Calculated properties

According to GGA-PBEsol, Ni₄Pt₂Pd [#12] has a formation energy from the elements of -0.01 eV atom⁻¹.